Calculated properties

HSE06 gives ordered Mg0.75Hg0.25Se (space group R-3m) a calculated bandgap energy of 0.9 eV. TPSS predicts that Sc2SeS (space group R3m) has a density of electronic states g(E) within roughly 0.2 eV on either side of the Fermi level of 0.210 states/eV per atom and an average band velocity magnitude at E_F of 2.791 10⁵ m/s.